* low-density amorphous structure of InGaZnO4 at 4.75 grams per cubic centimetre, In atom (with a share of the trapped electrons; neighbours O at 2.17, 2.20 and 2.20 Å; nearest metal Zn at 2.54 Å; 2.87 Å from the defect) at an O vacancy (charge 0; the missing O was bonded to 2 In, 1 Ga and 1 Zn; nearest metals Ga at 2.0 Å, Zn at 2.5 Å, In at 2.6 Å, In at 2.9 Å and Zn at 3.3 Å): r2SCAN ΔSCF (remark: not checked against measurements; a learned potential made the glass) In 3d chemical shift in binding energy, referenced to the average of all In sites in the defect-free film -0.29 eV
* interstitial molecular O2 in amorphous indium zinc oxide (In:Zn = 1:3), at a void-edge site hosting molecular O2 (S = 1) at q = 0, one O coordinated to Zn at 2.30 Å and the other to no metal: r2SCAN (remark: a learned potential made the glass; not checked against measurements, and a related check on crystals missed; one site in one model) U_eff 0.21 eV
* bare monoclinic-phase ZrO2 (-111) substrate, surface Zr atom (bonded to 6 O, and to N of the adsorbate; 1.3 Å below the adsorbate-free surface's top heavy atom; one of 2 alike) beside reacted SiMe3(NHSiMe3) (split into C3H9Si (on O) and C3H10NSi (on Zr)), surface coverage 0.75 nm⁻²: r2SCAN+rVV10 (remark: other products may be lower) minimum bond distance r_min(Zr–O) 2.07 angstrom, maximum Zr–O bond length 2.26 angstrom, zirconium–nitrogen bond distance to the adsorbate 2.33 angstrom
* diamond cubic Si (Fd-3m), C on Si's site next to N on Si's site, charge -1, atom: C with 3 Si at 1.86 to 1.87 Å, part of the defect: r2SCAN ΔSCF (remark: such values missed their lab check; one k-point can split like atoms by about 0.3 eV) C 1s core-level shift with respect to C_Si in the 0 charge state -2.15 eV, C 1s initial-state CLS vs. C_Si (q = 0) -2.07 eV, C 1s XPS shift due to final-state effects (referenced to carbon substituting for silicon in the 0 charge state) -0.08 eV
* T-phase (P42/nmc) HfO2 (110) film with 6 layers of metal ions and vacuum on both sides, hkl in the 3.6 × 3.6 × 5.2 Å cell setting, O → 2 F substitution at a coverage of 2 per 26 Å² on each surface: HSE06 on r2SCAN+rVV10 geometries (remark: not checked against measurements; it may have no barrier to the lower form; only metastable; the k-mesh can miss a band edge) bulk-referenced electron affinity (average of the two surfaces) 2.84 eV
* single Zn atom inserted into an organosilicate glass network (SiCOH) with a 2:3 ratio of methyl groups to Si atoms, lowest-energy site per supercell, averaged over supercells: PBEsol on r2SCAN geometries (remark: not checked against measurements; the glass is a bond-switching model) (+2/0) thermodynamic transition level above the valence band edge 1.83 eV
* tBuOH adsorbed on bare Ru(0001), adsorbed as the whole molecule, 0.99 per square nanometre: vdW-DF2 shortest O(adsorbate)-Ru(surface) bond length 2.39 angstrom
* Mo_3/SiO2(101) (α-cristobalite, 4.9 Si-CH3 nm⁻²), non-reacted adsorption configuration: r2SCAN+rVV10 (remark: this method missed its lab check; rests on an intact structure that is metastable against reacting with the surface) energy of the heaped or upright form less the flat-lying form -0.28 eV
* copper (Fm-3m), substitutional Ru-Cl pair (both on Cu sites), periodic simulation cell of 108 sites: PBEsol on rescaled r2SCAN geometries (remark: not checked against measurements; the interaction reaches far, so further shells and periodic images may matter; only an order of magnitude, with no vibrational entropy) base-10 logarithm of the mass-action constant for pair formation at 100 °C (dilute solution, concentrations per host atom) 2.4, base-10 logarithm of the mass-action constant for pair formation at 400 °C (dilute solution, concentrations per host atom) 2.0
* Σ39 (752)[-111] symmetric tilt grain boundary in bcc Mo: LAK + Landauer transport (remark: the same calculation in r2SCAN missed its lab check) specific resistance (resistance × area) 0.842 fΩ m², mean electron reflection probability 49.0 %, G/A (Landauer) 0.5819 ×10¹⁵ S/m²
* I/Al(111) with 7.3 I atoms nm⁻² adsorbed on the originally clean surface, reaction 1/2 I2(g) → I(surface), A = 0.83 nm² per surface cell: rev-vdW-DF2//r2SCAN+rVV10 (remark: r2SCAN+rVV10 missed its lab check; a rebuilt layer, which a real surface needn't reach) mean ΔE_rxn from zero up to this coverage -1.32 eV, coverage-averaged reaction energy, 4.8 nm⁻² → this coverage -1.18 eV
* step acac + O → CH3C(O)CC(CH3)O + OH with all species adsorbed on iridium (211), acac: acetylacetonate: optB88-vdW//rev-vdW-DF2 (remark: not checked against measurements) energy of reaction with all species adsorbed separately -0.11 eV